| formula | symmetry | system | method | remark | result |
|---|---|---|---|---|---|
| Al$_{4}$AsSb$_{3}$ | R-3m, #166 | - | HSEsol | - | cell volume per atom 21.4 Å3/atom |
| MgScV2N | P4/mmm | - | HSE06 | - | density of states N(E) averaged over approximately E$_{F}$ ± 0.2 eV 0.562 states/eV per atom |
| ScTiFe4 | F-43m | - | r2SCAN+rVV10 | doubtful | density of states N(E) averaged over approximately E$_{F}$ ± 0.4 eV 0.424 states/eV per atom; near-E$_{F}$ spin polarization -5.48 %; max. atomic spin moment m$_{s}$ 2.518 μ_B |
| In$_{4}$SSe$_{5}$ | C2/m, #12 | - | PET-MAD-S 1.6 (machine-learned potential) | - | cell volume per atom 25.5 Å3/atom |
| In$_{2}$Pd$_{3}$Zn | P4/mmm, #123 | - | SevenNet-0 (machine-learned potential) | - | formation energy per atom -0.53 eV per atom |
| PbSe$_{4}$Sn$_{2}$Zn | Pmmm, #47 | - | PBEsol | - | cell volume per atom 24.8 Å3/atom |
| InGa3P2As2 | P-4m2 | - | PBEsol | - | elastic modulus C$_{33}$ 112.2 GPa; elastic modulus C$_{44}$ 51.28 GPa; Poisson's ratio from the Hill-averaged bulk and shear moduli 0.261; hardness (Vickers, empirical estimate) 6.200 GPa; longitudinal sound speed in the polycrystalline material 5.077 km/s; S-wave velocity of the polycrystalline material 2.888 km/s |
| AlBGaP$_{3}$ | P3m1, #156 | under 16 GPa | r²SCAN | - | volumetric change -11.68 % |